{"formula": "MgMn5O8", "sg": "I-4m2", "xc": "HSE06", "remark": "not the ground state", "theoretical widest gap in the density of states around E_F [eV]": 2.250, "theoretical gap between the highest occupied and lowest unoccupied levels [eV]": 2.250, "highest spin moment of any atom [μ_B]": 4.518}
{"formula": "Ta3W5", "sg": "P4/mmm", "case": "(110) surface, 9.0 Å film", "xc": "PBEsol", "workfunction [eV]": 4.81}